Simulation summary

| Crystal | Symmetry | Theory | Result |
|---|---|---|---|
| Be(N3)Cl | P-6 | r2SCAN+rVV10 | mean atomic volume 16 Å^3/atom |
| IrOsLaSi₂ | #119 | r2SCAN+rVV10 | net spin moment 0.0 μB/atom |